Relaxed structures from a DFT study of Hf on Si's site next to Zr on Si's site in SiO2 (P3221)

They can include metastable forms and reference structures, such as a clean host or a free molecule. Learned potentials proposed many of the starting structures, and made any amorphous part.

A periodic cell (HfO96Si46Zr, charge +1, net moment 1 μB), relaxed in HSE06:
144
Lattice="-12.4556 4.3147 0 -2.4911 -12.9442 0 7.4733 4.3147 10.9336" pbc="T T T"
Si -6.161 -10.67 0.018
Si -13.648 -6.42 0.019
Si -8.782 2.336 0.033
Si -6.1 -2.131 0.105
Si -8.775 -6.525 0.156
O -9.623 -1.908 0.546
O -7.267 2.465 0.559
O -12.206 -6.208 0.716
O -7.313 -6.136 0.7
O -2.217 -6.13 0.728
O -12.231 2.559 0.732
O -4.769 -10.417 0.797
O -4.709 -1.757 0.829
O -2.235 -2.648 1.001
O -2.268 -11.206 1.133
O -4.77 -6.752 1.06
O -4.787 1.818 1.089
O -7.173 -2.64 1.197
O -12.144 -2.372 1.192
O -9.741 -7.052 1.335
O -9.729 2.016 1.299
Si -6.238 2.079 1.74
Si -6.195 -6.561 1.781
Si -3.589 -2.368 1.815
Si -8.641 -2.315 1.782
Si -3.655 -10.858 1.875
Si -11.192 -6.628 1.906
Si -1.141 -6.487 1.866
Si -11.21 2.152 1.905
O -6.659 -7.943 2.469
O -4.132 -3.724 2.484
O -9.179 -3.636 2.516
O -6.723 0.743 2.494
O -11.785 -7.924 2.64
O -1.566 -7.857 2.591
O 0.803 -3.563 2.559
O -1.66 0.762 2.675
O -8.572 -1.09 2.832
O -6.163 3.295 2.798
O -3.422 -9.682 2.95
O -6.088 -5.419 2.913
O -11.045 -5.415 2.963
O -1.099 -5.298 2.968
O -3.273 -1.32 3.008
O 1.241 -1.042 3.073
Si -7.676 -8.604 3.531
Si -5.126 -4.335 3.604
Si -7.655 0.005 3.583
Si -2.5 -8.582 3.679
Si -10.086 -4.317 3.66
Si -0.122 -4.24 3.685
Si -2.67 0 3.656
Si 2.262 0.002 3.755
O -3.87 0.944 4.16
O -8.547 -7.494 4.302
O -6.027 -3.179 4.267
O -8.61 1.07 4.327
O -3.464 -7.525 4.419
O -10.992 -3.181 4.357
O -0.992 -3.067 4.424
O 1.358 1.101 4.532
O -4.296 3.551 4.619
O -6.717 -0.697 4.694
O -1.525 -9.266 4.772
O -9.127 -4.995 4.772
O -4.234 -5.019 4.754
O 0.81 -4.963 4.776
O -9.222 3.588 4.809
O -1.77 -0.492 5.007
Si -3.871 2.153 5.251
Si -8.572 -6.352 5.443
Si -6.21 -2.049 5.401
Si -3.629 -6.316 5.475
Si 1.329 -6.33 5.461
Si -8.772 2.191 5.471
Si 1.537 2.383 5.52
Si -1.278 -1.997 5.572
O -2.321 2.223 5.712
O 3.05 2.573 6.01
O -7.091 -6.133 6.053
O -2.193 -5.901 6.085
O -4.799 -1.765 6.137
O -9.716 -1.739 6.181
O -7.386 2.417 6.253
O 0.064 -1.516 6.362
O 2.516 -2.584 6.493
O -7.255 -2.544 6.521
O -4.832 1.762 6.477
O 0.26 -6.785 6.575
O -2.369 -2.508 6.623
O -4.618 -6.807 6.67
Zr -1.093 1.09 6.676
O -7.029 6.133 6.673
O 0.62 2.016 6.807
Si -1.187 -6.495 7.204
Si -6.116 -6.596 7.256
Si -3.835 -2.328 7.299
Si -8.646 -2.248 7.277
Si 1.217 -2.189 7.342
Si -6.21 2.02 7.282
Si 3.955 2.089 7.268
O -1.81 -7.883 7.727
O -4.322 -3.746 7.869
O 3.364 0.746 7.935
O -4.089 4.935 7.88
O 3.324 -7.923 7.984
O 0.636 -3.514 8.023
O -6.586 0.664 8.057
O -1.658 2.655 8.106
O -1.722 0.125 8.191
O -6.012 3.212 8.347
O -6.124 -5.499 8.444
O -1.063 -5.458 8.432
O 3.986 -5.431 8.411
O 1.526 -1.049 8.422
O 3.954 3.239 8.396
O -3.812 -1.307 8.55
Hf -0.435 4.119 8.95
Si -5.022 4.281 9.029
Si 2.407 -8.614 9.114
Si -5.202 -4.345 9.09
Si 2.516 0.026 9.103
Si -0.176 -4.331 9.159
Si -7.546 -0.028 9.152
Si -2.834 -0.265 9.298
O 1.487 -7.519 9.85
O -6.114 -3.209 9.775
O 3.955 -3.246 9.841
O -3.674 0.99 9.848
O -5.895 5.42 9.753
O -1.166 -3.324 9.933
O 1.591 1.054 9.913
O -1.426 5.454 9.889
O 3.5 -0.694 10.144
O -4.073 3.561 10.122
O 0.859 -4.997 10.203
O -4.23 -4.924 10.239
O 5.821 3.598 10.213
O -6.643 -0.709 10.301
O 0.758 3.46 10.28
O -2.014 -0.89 10.521
Si 3.849 -2.057 10.923
Si -3.657 2.217 10.903
Si 6.331 2.227 10.882

A periodic cell (HfO96Si46Zr), relaxed in HSE06:
144
Lattice="-12.4556 4.3147 0 -2.4911 -12.9442 0 7.4733 4.3147 10.9336" pbc="T T T"
Si -13.673 -6.367 0.001
Si -6.171 -10.677 0.05
Si -8.734 -6.466 0.094
Si -6.124 -2.138 0.107
Si -8.832 2.458 0.104
O -7.278 2.492 0.547
O -9.677 -1.933 0.613
O -12.232 -6.169 0.712
O -7.288 -6.097 0.695
O -2.256 -6.105 0.692
O -12.193 2.554 0.703
O -4.785 -10.407 0.826
O -4.676 -1.936 0.767
O -2.283 -11.172 1.112
O -4.776 -6.785 1.059
O -2.175 -2.663 1.054
O -12.203 -2.473 1.117
O -4.808 1.821 1.112
O -9.731 -6.984 1.247
O -7.196 -2.703 1.179
O -9.71 2.09 1.404
Si -6.264 2.098 1.744
Si -6.194 -6.558 1.785
Si -1.176 -6.522 1.816
Si -8.648 -2.356 1.794
Si -3.567 -2.416 1.82
Si -3.664 -10.877 1.89
Si -11.184 -6.64 1.857
Si -11.226 2.178 1.934
O -11.7 -8.015 2.511
O -6.692 -7.929 2.467
O -4.068 -3.766 2.536
O -9.175 -3.681 2.535
O -6.749 0.768 2.507
O -1.644 -7.87 2.559
O 0.782 -3.536 2.576
O -1.659 0.719 2.634
O -8.537 -1.13 2.845
O -6.216 3.336 2.776
O -6.063 -5.425 2.922
O -1.071 -5.343 2.916
O -3.374 -1.277 2.933
O -3.441 -9.717 2.986
O -11.035 -5.476 2.975
O 1.204 -0.991 3.071
Si -7.711 -8.593 3.528
Si -5.104 -4.347 3.63
Si -7.648 -0.011 3.593
Si -2.651 -0.045 3.65
Si -2.534 -8.591 3.693
Si -10.097 -4.356 3.67
Si -0.149 -4.263 3.673
Si -10.14 4.327 3.675
O -3.819 0.945 4.163
O -8.555 -7.473 4.316
O -11.013 -3.212 4.341
O -6.015 -3.184 4.27
O -8.614 1.035 4.348
O 1.522 1.23 4.343
O -3.505 -7.53 4.425
O -1.09 -3.171 4.411
O -4.363 3.528 4.601
O 0.818 -4.988 4.739
O -6.69 -0.701 4.695
O -1.545 -9.227 4.801
O -9.139 -4.995 4.807
O -4.246 -5.029 4.803
O -9.208 3.573 4.752
O -1.778 -0.625 4.903
Si -3.85 2.157 5.237
Si 1.332 -6.347 5.437
Si -6.191 -2.055 5.409
Si -8.577 -6.351 5.476
Si -3.638 -6.334 5.503
Si -1.282 -2.039 5.55
Si -8.732 2.203 5.453
Si 1.565 2.384 5.464
O -2.339 2.364 5.716
O 3.062 2.623 6.012
O -7.1 -6.122 6.097
O -2.185 -5.942 6.084
O -9.703 -1.77 6.148
O -4.786 -1.788 6.155
O -7.311 2.455 6.168
O 0.136 -1.74 6.254
O -7.25 -2.543 6.525
O -4.795 1.751 6.485
O 0.282 -6.779 6.572
O 2.636 -2.551 6.556
O -2.35 -2.545 6.649
O -4.624 -6.795 6.706
O 0.688 1.871 6.703
O -7.041 6.126 6.697
Zr -1.201 1.655 7.106
Si -1.164 -6.498 7.21
Si -6.187 2.032 7.247
Si -6.116 -6.585 7.301
Si -3.811 -2.357 7.311
Si -8.646 -2.245 7.272
Si 1.258 -2.22 7.314
Si 3.936 2.104 7.273
O -1.747 -7.865 7.794
O -4.323 -3.777 7.877
O 3.344 0.761 7.941
O -4.106 4.948 7.905
O 3.324 -7.906 8.011
O -1.841 0.067 7.995
O -6.617 0.683 8.012
O 0.783 -3.558 8.062
O -6.014 3.211 8.333
O -1.036 -5.415 8.403
O 3.967 -5.407 8.39
O 1.468 -1.029 8.374
O 3.955 3.249 8.408
O -6.126 -5.489 8.495
O -1.456 2.926 8.504
O -3.837 -1.378 8.602
Si -5.031 4.273 9.042
Si 2.409 -8.614 9.135
Si -5.223 -4.301 9.115
Si -0.127 -4.32 9.149
Si -7.574 0.012 9.122
Si 2.425 0.062 9.07
Si -2.824 -0.277 9.211
Hf -0.358 4.329 9.189
O -6.152 -3.137 9.733
O 3.927 -3.186 9.785
O -3.647 0.989 9.785
O 1.473 1.138 9.802
O -5.918 5.404 9.765
O 1.488 -7.529 9.886
O -1.107 -3.278 9.887
O -1.561 5.628 9.94
O -4.107 3.543 10.144
O 0.843 -5.011 10.237
O 3.362 -0.652 10.175
O 5.82 3.584 10.227
O -4.285 -4.783 10.344
O -6.679 -0.652 10.291
O -1.923 -0.824 10.423
O 0.833 3.595 10.516
Si 3.8 -2.026 10.899
Si -3.667 2.18 10.88
Si 6.345 2.217 10.895

A periodic cell (HfO96Si46Zr, charge +1, net moment 1 μB), relaxed in DD-r2SCAN (41.7% exact exchange):
144
Lattice="-12.2604 4.2471 0 -2.4521 -12.7414 0 7.3562 4.2471 10.7833" pbc="T T T"
Si -6.051 -10.477 0.01
Si -13.428 -6.299 0.022
Si -8.608 2.319 0.02
Si -5.972 -2.048 0.083
Si -8.649 -6.407 0.172
O -9.416 -1.884 0.492
O -7.1 2.448 0.531
O -4.645 -10.247 0.74
O -11.984 -6.099 0.682
O -7.178 -6.054 0.681
O -2.129 -6.017 0.675
O -4.552 -1.74 0.746
O -11.969 2.564 0.68
O -4.651 -6.649 1.083
O -2.113 -2.599 1.053
O -4.66 1.79 1.109
O -2.191 -11.04 1.157
O -6.995 -2.561 1.203
O -11.899 -2.368 1.177
O -9.52 2.002 1.302
O -9.584 -6.947 1.357
Si -8.474 -2.284 1.746
Si -6.117 2.027 1.721
Si -3.591 -10.712 1.848
Si -6.084 -6.486 1.766
Si -1.091 -6.418 1.819
Si -3.505 -2.356 1.786
Si -11.029 -6.512 1.902
Si -11.002 2.125 1.872
O -6.555 -7.868 2.414
O -4.086 -3.704 2.406
O -9.01 -3.606 2.448
O -6.626 0.686 2.421
O -1.566 -7.783 2.489
O 0.781 -3.525 2.46
O -1.666 0.706 2.598
O -11.695 -7.742 2.658
O -8.466 -1.093 2.818
O -6.07 3.195 2.817
O -3.397 -9.569 2.948
O -6.012 -5.373 2.912
O -10.888 -5.308 2.944
O -1.056 -5.275 2.948
O -3.282 -1.329 3
O 1.202 -1.053 3.074
Si -7.555 -8.48 3.503
Si -7.557 0.013 3.532
Si -2.477 -8.447 3.615
Si -5.066 -4.262 3.551
Si -9.923 -4.222 3.607
Si -0.112 -4.174 3.61
Si -2.661 -0.012 3.606
Si 2.157 0.023 3.769
O -3.821 0.958 4.105
O -8.412 -7.342 4.221
O -5.95 -3.089 4.173
O -8.493 1.11 4.226
O -3.41 -7.362 4.323
O -10.81 -3.067 4.262
O -0.991 -3.009 4.313
O 1.225 1.07 4.59
O -4.214 3.531 4.614
O -1.489 -9.083 4.707
O -8.984 -4.873 4.734
O -4.176 -4.891 4.718
O 0.832 -4.815 4.723
O -6.641 -0.646 4.669
O -9.108 3.581 4.807
O -1.757 -0.491 4.938
Si -3.763 2.136 5.208
Si -6.091 -1.99 5.328
Si -8.412 -6.225 5.367
Si -3.549 -6.183 5.399
Si 1.355 -6.177 5.38
Si -8.614 2.182 5.402
Si -1.249 -1.976 5.48
Si 1.505 2.397 5.499
O -2.214 2.173 5.618
O -6.933 -6.021 5.949
O 3.033 2.521 5.906
O -2.108 -5.781 5.969
O -4.664 -1.725 6.011
O -9.484 -1.692 6.059
O -7.209 2.382 6.127
O 0.099 -1.482 6.235
O 2.528 -2.552 6.446
O -4.684 1.738 6.447
O 0.323 -6.627 6.511
O -7.072 -2.502 6.483
O -4.498 -6.695 6.601
O -2.288 -2.503 6.553
Zr -0.999 1.027 6.567
O -6.876 6.041 6.6
O 0.622 2.111 6.814
Si -1.139 -6.389 7.095
Si -5.998 -6.504 7.158
Si -3.756 -2.314 7.189
Si -8.48 -2.23 7.185
Si 1.207 -2.17 7.24
Si -6.084 1.97 7.19
Si 3.912 2.033 7.166
O -1.758 -7.782 7.549
O -4.28 -3.717 7.724
O -4.033 4.829 7.74
O -9.003 -3.59 7.835
O 3.31 0.691 7.792
O 0.588 -3.481 7.88
O -6.498 0.612 7.915
O -1.678 0.046 8.04
O -1.682 2.571 8.028
O 3.9 -5.384 8.345
O 1.477 -1.052 8.334
O -5.936 3.134 8.275
O 3.874 3.151 8.306
O -6.041 -5.444 8.36
O -1.075 -5.402 8.35
O -3.759 -1.326 8.452
Hf -0.414 4.04 8.786
Si -4.952 4.221 8.908
Si 2.347 -8.475 8.985
Si -5.136 -4.272 8.964
Si -0.211 -4.254 9.04
Si -7.45 -0.021 9.032
Si 2.453 0.04 8.976
Si -2.785 -0.269 9.155
O -6.037 -3.125 9.614
O -3.606 1.006 9.65
O -5.81 5.379 9.594
O 1.439 -7.355 9.665
O 3.876 -3.137 9.662
O 1.526 1.101 9.712
O -1.381 5.398 9.715
O -1.193 -3.237 9.777
O -4.011 3.545 10.013
O 0.821 -4.87 10.098
O -4.164 -4.809 10.115
O 3.409 -0.621 10.06
O 5.704 3.583 10.112
O -6.566 -0.658 10.203
O 0.771 3.487 10.164
O -1.996 -0.839 10.413
Si -3.567 2.191 10.732
Si 6.263 2.228 10.74
Si 3.803 -1.992 10.776

A periodic cell (HfO96Si46Zr), relaxed in DD-r2SCAN (41.7% exact exchange):
144
Lattice="-12.2604 4.2471 0 -2.4521 -12.7414 0 7.3562 4.2471 10.7833" pbc="T T T"
Si -6.06 -10.487 0.049
Si -13.435 -6.254 0.007
Si -8.572 -6.336 0.095
Si -5.995 -2.064 0.113
Si -8.676 2.421 0.085
O -7.127 2.443 0.496
O -9.462 -1.896 0.562
O -11.988 -6.069 0.675
O -7.117 -5.993 0.653
O -2.156 -6.003 0.657
O -4.544 -1.862 0.74
O -11.946 2.53 0.665
O -4.659 -10.251 0.778
O -2.192 -11.009 1.138
O -4.642 -6.677 1.094
O -2.084 -2.605 1.093
O -11.944 -2.421 1.149
O -4.691 1.797 1.132
O -7.021 -2.648 1.201
O -9.522 -6.869 1.264
O -9.511 2.04 1.396
Si -6.159 2.043 1.712
Si -10.982 -6.548 1.835
Si -6.074 -6.472 1.768
Si -1.124 -6.432 1.803
Si -3.489 -2.383 1.812
Si -8.486 -2.333 1.768
Si -3.586 -10.726 1.869
Si -11.02 2.126 1.903
O -6.607 -7.84 2.4
O -6.657 0.718 2.443
O -11.514 -7.919 2.451
O -1.613 -7.782 2.497
O -9.037 -3.656 2.463
O -4.031 -3.735 2.463
O 0.761 -3.513 2.505
O -1.648 0.676 2.583
O -8.426 -1.144 2.845
O -6.155 3.256 2.758
O -5.985 -5.377 2.929
O -1.067 -5.287 2.924
O -3.399 -9.586 2.971
O -10.876 -5.411 2.967
O -3.332 -1.298 2.97
O 1.195 -1.011 3.056
Si -7.629 -8.449 3.473
Si -2.505 -8.449 3.644
Si -9.953 -4.273 3.619
Si -5.04 -4.272 3.587
Si -0.159 -4.181 3.629
Si -7.552 -0.005 3.551
Si -2.631 -0.034 3.623
Si -9.985 4.269 3.627
O -3.786 0.97 4.093
O -8.454 -7.299 4.21
O -10.854 -3.109 4.245
O -5.933 -3.093 4.191
O 1.488 1.257 4.241
O -3.46 -7.363 4.329
O -1.078 -3.057 4.319
O -8.505 1.065 4.259
O -4.343 3.52 4.583
O 0.795 -4.853 4.723
O -6.607 -0.647 4.676
O -9.067 3.571 4.735
O -1.533 -9.043 4.773
O -9.005 -4.861 4.775
O -4.177 -4.895 4.772
O -1.762 -0.55 4.901
Si -3.78 2.163 5.171
Si -6.075 -1.994 5.347
Si -8.431 -6.22 5.394
Si -3.561 -6.205 5.432
Si 1.332 -6.215 5.366
Si -8.573 2.199 5.386
Si 1.558 2.368 5.388
Si -1.247 -1.975 5.488
O -2.261 2.361 5.579
O 3.051 2.585 5.914
O -6.95 -6.022 5.977
O -2.106 -5.846 5.988
O -9.497 -1.732 6.032
O -7.135 2.414 6.048
O -4.662 -1.741 6.053
O 0.176 -1.682 6.156
O -4.651 1.732 6.449
O 0.33 -6.67 6.519
O -7.083 -2.5 6.483
O 2.646 -2.496 6.512
O -4.515 -6.686 6.637
O -2.274 -2.518 6.588
O 0.72 1.817 6.62
O -6.89 6.033 6.622
Zr -1.171 1.554 6.95
Si -1.125 -6.424 7.12
Si -6.01 -6.493 7.194
Si -3.735 -2.335 7.219
Si -8.493 -2.227 7.18
Si 1.255 -2.195 7.228
Si -6.064 1.98 7.158
Si 3.891 2.047 7.175
O -1.719 -7.793 7.647
O -4.273 -3.746 7.741
O 3.293 0.701 7.8
O -4.059 4.845 7.767
O 3.254 -7.821 7.867
O 0.746 -3.54 7.908
O -1.829 0.004 7.876
O -6.523 0.63 7.874
O -1.037 -5.379 8.334
O 3.881 -5.356 8.321
O 1.431 -1.046 8.322
O -5.939 3.128 8.264
O 3.878 3.153 8.33
O -6.058 -5.423 8.392
O -1.449 2.8 8.362
O -3.792 -1.396 8.524
Si -4.968 4.212 8.923
Si 2.349 -8.478 9.011
Si -0.147 -4.252 9.025
Si -5.161 -4.235 8.985
Si -7.469 0.011 9.006
Si 2.384 0.067 8.959
Hf -0.387 4.226 9.034
Si -2.8 -0.276 9.1
O -6.072 -3.065 9.581
O 3.859 -3.097 9.629
O -3.613 0.997 9.632
O -5.843 5.357 9.611
O 1.438 -7.37 9.708
O -1.109 -3.18 9.716
O 1.461 1.172 9.651
O -1.559 5.554 9.765
O -4.042 3.527 10.034
O 0.817 -4.884 10.135
O 3.312 -0.597 10.083
O 5.712 3.572 10.13
O -4.227 -4.689 10.212
O -6.584 -0.613 10.187
O -1.902 -0.767 10.324
O 0.807 3.58 10.395
Si -3.581 2.167 10.731
Si 3.771 -1.97 10.764
Si 6.266 2.212 10.755

A periodic cell (HfO96Si46Zr, charge +1, net moment 1 μB), relaxed in r2SCAN:
144
Lattice="-12.2978 4.2601 0 -2.4596 -12.7802 0 7.3787 4.2601 10.8319" pbc="T T T"
Si -6.064 -10.496 0.008
Si -13.458 -6.303 0.019
Si -8.635 2.326 0.019
Si -6.004 -2.052 0.073
Si -8.644 -6.403 0.157
O -9.427 -1.874 0.48
O -7.102 2.451 0.507
O -4.629 -10.268 0.715
O -11.987 -6.1 0.658
O -7.153 -6.054 0.655
O -2.102 -6.033 0.651
O -4.562 -1.732 0.722
O -11.976 2.572 0.662
O -4.627 -6.696 1.122
O -2.103 -2.58 1.11
O -4.648 1.795 1.139
O -2.163 -11.079 1.183
O -7.004 -2.596 1.222
O -11.909 -2.394 1.215
O -9.523 1.967 1.325
O -9.565 -6.981 1.355
Si -6.132 2.022 1.727
Si -6.088 -6.517 1.779
Si -1.093 -6.459 1.832
Si -8.5 -2.307 1.756
Si -3.533 -2.346 1.805
Si -3.593 -10.758 1.852
Si -11.036 -6.559 1.887
Si -11.027 2.1 1.877
O -6.59 -7.915 2.409
O -4.107 -3.722 2.411
O -9.059 -3.649 2.437
O 0.771 -3.582 2.447
O -6.634 0.651 2.409
O -1.58 -7.849 2.478
O -11.686 -7.854 2.577
O -1.671 0.668 2.571
O -8.505 -1.122 2.858
O -6.123 3.188 2.85
O -3.434 -9.627 2.992
O -10.935 -5.377 2.985
O -6.041 -5.407 2.95
O -1.093 -5.32 2.987
O -3.367 -1.311 3.045
O 1.207 -1.094 3.101
Si -7.616 -8.489 3.517
Si -7.58 0.008 3.548
Si -2.503 -8.48 3.637
Si -5.089 -4.272 3.578
Si -9.977 -4.245 3.624
Si -0.134 -4.196 3.627
Si -2.68 0.004 3.625
Si 2.192 0.011 3.742
O -3.808 1.033 4.13
O -8.491 -7.325 4.204
O -5.996 -3.087 4.187
O -8.527 1.131 4.215
O -3.457 -7.369 4.311
O -10.891 -3.074 4.254
O -1.025 -3.002 4.302
O 1.267 1.123 4.496
O -6.654 -0.619 4.718
O -4.275 3.606 4.686
O -1.511 -9.076 4.771
O -4.187 -4.875 4.77
O -9.021 -4.846 4.787
O 0.814 -4.813 4.773
O -9.113 3.623 4.834
O -1.768 -0.466 4.974
Si -3.771 2.207 5.26
Si -8.447 -6.228 5.392
Si -3.564 -6.202 5.426
Si 1.349 -6.202 5.404
Si -6.102 -1.987 5.364
Si -8.612 2.205 5.414
Si -1.238 -1.971 5.501
Si 1.536 2.398 5.491
O -2.195 2.297 5.648
O 3.075 2.545 5.914
O -6.942 -6.034 5.952
O -2.1 -5.816 5.991
O -4.651 -1.721 6.031
O -9.497 -1.703 6.056
O -7.175 2.407 6.111
O 0.141 -1.492 6.234
O 2.591 -2.566 6.494
O -7.071 -2.514 6.544
O -4.649 1.747 6.527
O -4.507 -6.736 6.646
O 0.342 -6.676 6.57
O -2.262 -2.519 6.603
Zr -1.013 1.073 6.631
O -6.877 6.047 6.652
O 0.689 2.03 6.829
Si -1.142 -6.435 7.141
Si -6.026 -6.531 7.191
Si -3.749 -2.326 7.228
Si -8.511 -2.248 7.216
Si -6.092 1.968 7.228
Si 3.925 2.023 7.203
Si 1.235 -2.199 7.265
O -1.768 -7.846 7.592
O -4.278 -3.748 7.755
O -9.042 -3.631 7.849
O 3.318 0.654 7.806
O -4.074 4.829 7.77
O 0.608 -3.544 7.866
O -6.53 0.582 7.917
O -1.684 2.582 8.005
O -1.65 0.028 8.106
O -6.082 -5.463 8.406
O -1.1 -5.439 8.412
O 3.872 -5.414 8.402
O 1.472 -1.101 8.408
O -5.989 3.124 8.35
O 3.863 3.131 8.375
O -3.771 -1.333 8.508
Hf -0.464 4.045 8.825
Si 2.337 -8.504 9.028
Si -5.16 -4.282 9.007
Si 2.447 0.031 9.018
Si -4.998 4.239 8.964
Si -0.212 -4.265 9.064
Si -7.492 -0.022 9.066
Si -2.794 -0.26 9.215
O -6.075 -3.114 9.637
O -5.879 5.407 9.638
O 1.413 -7.362 9.685
O 3.865 -3.123 9.676
O -3.64 1.03 9.678
O 1.498 1.117 9.721
O -1.429 5.432 9.732
O -1.194 -3.197 9.766
O 3.41 -0.59 10.145
O -4.037 3.587 10.091
O 0.82 -4.853 10.161
O -4.187 -4.8 10.189
O 0.731 3.512 10.224
O 5.718 3.63 10.187
O -6.594 -0.632 10.262
O -1.998 -0.797 10.502
Si 3.822 -1.99 10.827
Si -3.58 2.21 10.789
Si 6.278 2.252 10.803

A periodic cell (HfO96Si46Zr), relaxed in r2SCAN:
144
Lattice="-12.2978 4.2601 0 -2.4596 -12.7802 0 7.3787 4.2601 10.8319" pbc="T T T"
Si -6.079 -10.509 0.039
Si -13.473 -6.268 0.007
Si -8.59 -6.343 0.09
Si -6.005 -2.057 0.107
Si -8.688 2.433 0.081
O -7.121 2.463 0.485
O -7.112 -6.01 0.635
O -2.135 -6.013 0.638
O -9.467 -1.887 0.552
O -11.953 2.554 0.642
O -4.646 -10.274 0.739
O -12.004 -6.073 0.662
O -4.526 -1.859 0.708
O -4.627 -6.718 1.128
O -2.059 -2.603 1.144
O -2.175 -11.062 1.163
O -7.015 -2.653 1.226
O -11.954 -2.449 1.178
O -4.678 1.794 1.16
O -9.529 -6.902 1.278
O -9.513 2.02 1.407
Si -6.168 2.038 1.725
Si -11.008 -6.575 1.842
Si -6.086 -6.507 1.781
Si -1.122 -6.471 1.811
Si -3.501 -2.39 1.826
Si -8.503 -2.344 1.78
Si -3.598 -10.774 1.865
Si -11.043 2.116 1.901
O -11.548 -7.965 2.447
O -6.628 -7.895 2.4
O -6.672 0.685 2.435
O -1.626 -7.845 2.481
O -4.051 -3.766 2.455
O -9.057 -3.694 2.455
O 0.759 -3.559 2.477
O -1.671 0.644 2.556
O -6.193 3.242 2.804
O -8.474 -1.162 2.889
O -3.444 -9.636 2.997
O -10.923 -5.438 2.997
O -6.024 -5.41 2.964
O -1.089 -5.333 2.962
O -3.398 -1.306 3.013
O 1.193 -1.043 3.083
Si -7.666 -8.471 3.498
Si -9.989 -4.281 3.635
Si -5.067 -4.284 3.605
Si -0.166 -4.197 3.637
Si -7.581 -0.004 3.574
Si -2.661 -0.028 3.639
Si -10.023 4.279 3.643
Si -2.533 -8.483 3.654
O -3.81 1.008 4.106
O -8.511 -7.295 4.202
O -10.908 -3.097 4.238
O -5.973 -3.088 4.194
O 1.462 1.27 4.232
O -3.5 -7.372 4.316
O -1.1 -3.053 4.305
O -8.547 1.092 4.259
O -6.628 -0.621 4.728
O -4.371 3.574 4.654
O -1.555 -9.054 4.811
O -4.191 -4.883 4.815
O -9.037 -4.841 4.823
O 0.803 -4.835 4.76
O -9.095 3.615 4.785
O -1.771 -0.531 4.928
Si -3.782 2.198 5.211
Si -8.461 -6.228 5.418
Si 1.346 -6.219 5.387
Si -6.085 -1.992 5.378
Si -8.586 2.22 5.414
Si 1.556 2.375 5.407
Si -3.572 -6.221 5.451
Si -1.24 -1.974 5.503
O -2.244 2.412 5.597
O 3.069 2.594 5.924
O -6.958 -6.035 5.986
O -2.093 -5.869 5.995
O -9.493 -1.727 6.033
O -4.645 -1.736 6.063
O -7.121 2.434 6.053
O 0.209 -1.679 6.151
O -7.075 -2.52 6.543
O -4.628 1.734 6.516
O 0.361 -6.691 6.569
O -2.249 -2.541 6.63
O 2.69 -2.512 6.57
O -4.516 -6.724 6.677
O 0.737 1.799 6.663
O -6.901 6.037 6.665
Zr -1.173 1.567 6.985
Si -1.12 -6.46 7.149
Si -6.029 -6.523 7.227
Si -8.515 -2.246 7.213
Si -6.073 1.976 7.198
Si 3.897 2.036 7.206
Si -3.73 -2.348 7.251
Si 1.266 -2.216 7.256
O -1.709 -7.857 7.657
O -4.277 -3.775 7.764
O 3.297 0.666 7.817
O -4.083 4.839 7.795
O 3.253 -7.876 7.877
O 0.739 -3.588 7.906
O -1.817 -0.009 7.909
O -6.549 0.6 7.888
O -5.983 3.119 8.335
O -6.092 -5.447 8.44
O -1.071 -5.418 8.39
O 3.862 -5.392 8.382
O 1.409 -1.077 8.388
O -1.469 2.811 8.419
O 3.862 3.138 8.386
O -3.807 -1.405 8.573
Si 2.335 -8.507 9.048
Si -5.18 -4.247 9.025
Si -7.507 0.007 9.046
Si 2.374 0.06 9.002
Si -5.002 4.228 8.976
Si -0.166 -4.265 9.056
Si -2.806 -0.268 9.144
Hf -0.38 4.242 9.071
O -6.108 -3.062 9.607
O -5.897 5.39 9.646
O 1.405 -7.376 9.718
O -1.136 -3.163 9.724
O 3.849 -3.091 9.651
O -3.638 1.021 9.656
O 1.437 1.191 9.671
O -1.561 5.585 9.782
O -4.063 3.57 10.114
O 0.806 -4.869 10.197
O 3.311 -0.575 10.158
O 5.716 3.614 10.2
O -4.236 -4.681 10.272
O -6.612 -0.594 10.253
O -1.904 -0.735 10.396
O 0.818 3.623 10.453
Si 3.787 -1.97 10.816
Si -3.585 2.184 10.784
Si 6.286 2.236 10.812
